Formula; Space group; System; Functional; Remark; Result
CrTiN2; P4/mmm, no. 123; -3% [001] uniaxial strain; DFT (LDA); -; "density of states within about 0.2 eV of the Fermi energy 0.514 states/eV per atom; mean Fermi speed 4.087 10⁵ m/s; spin polarization P close to the Fermi level 20.34 %; highest spin magnetic moment among all atomic sites 1.888 Bohr magnetons"
ordered Zr0.5Hf0.5N; P-6m2, no. 187; -; PBE+SOC; -; density of states within about 0.2 eV of the Fermi energy 0.261 states/eV per atom
TeMoO6; P4/mmm; -; DFT-PBEsol; doubtful: the average over energy may be far from the value at the Fermi level itself, and can even change the other way; density of states within about 0.2 eV of the Fermi energy 0.140 states/eV per atom
Ti3VSi4; Pmmm, no. 47; (010) biaxial strain, ε = +1.5%; DFT-PBE; doubtful: the average over energy may be far from the value at the Fermi level itself, and can even change the other way; density of states within about 0.2 eV of the Fermi energy 0.682 states/eV per atom
B2 MgAu; Pm-3m, no. 221; (111) biaxial strain, ε = +1.5%; revPBE+D3(BJ); -; "density of states within about 0.2 eV of the Fermi energy 0.279 states/eV per atom; mean Fermi speed 13.39 10⁵ m/s; E_strained − E_unstrained 4.883 meV atom⁻¹; average in-plane normal stress (+ tensile, − compressive) 3.009 GPa"
HfTiW2Mo2; Imm2; -2% biaxial strain in the (001) plane; DFT-PBEsol; -; "density of states within about 0.2 eV of the Fermi energy 0.489 states/eV per atom; E_strained − E_unstrained 14.21 meV atom⁻¹; average in-plane normal stress (+ tensile, − compressive) -6.346 GPa"
SnRuAs2; R3m; at 2 GPa; WC; -; "density of states within about 0.2 eV of the Fermi energy 0.571 states/eV per atom; mean Fermi speed 4.854 10⁵ m/s"
Co3Cu3Sn2; Pmm2; +2.4% uniaxial strain along [100]; DFT-PBE; -; "density of states within about 0.2 eV of the Fermi energy 0.980 states/eV per atom; spin polarization P close to the Fermi level -54.70 %; highest spin magnetic moment among all atomic sites 1.210 Bohr magnetons"
FePTe3; -; sheet, +1% uniaxial strain in its plane, at right angles to a shortest lattice vector; WC; -; "density of states within about 0.2 eV of the Fermi energy 0.742 states/eV per atom; E_strained − E_unstrained 0.562 meV atom⁻¹; uniaxial stress as force per unit width (positive for tension) 0.472 N/m"
Ti3TaSi4; Pmmm; -2.4% uniaxial strain along [001]; DFT-PBEsol; -; "density of states within about 0.2 eV of the Fermi energy 0.598 states/eV per atom; E_strained − E_unstrained 3.858 meV atom⁻¹; σ (uniaxial, tension positive) -3.549 GPa"
Pb3Ge5; Pmm2, no. 25; lattice fixed to that of Sn3Ge5; DFT (LDA); -; density of states within about 0.2 eV of the Fermi energy 0.159 states/eV per atom
Li3Ag3Sn2; Pmm2, no. 25; -; PBEsol+D3(BJ); -; density of states within about 0.2 eV of the Fermi energy 0.265 states/eV per atom
Zr5Al2C3; R-3m; +1.6% biaxial strain in the (11-20) plane; DFT-PBEsol; -; "density of states within about 0.2 eV of the Fermi energy 0.312 states/eV per atom; E_strained − E_unstrained 7.745 meV atom⁻¹; average in-plane normal stress (+ tensile, − compressive) 4.676 GPa"
NaCl-type InTe; -; under an applied pressure of 6 GPa; DFT-PBE; -; density of states within about 0.2 eV of the Fermi energy 0.430 states/eV per atom
ordered Hf0.5Zr0.5Mo2; F-43m, no. 216; under an applied pressure of 10 GPa; WC; -; density of states within about 0.2 eV of the Fermi energy 0.530 states/eV per atom
TaPtSe4; P2/m; -; DFT-r2SCAN; -; density of states within about 0.2 eV of the Fermi energy 0.510 states/eV per atom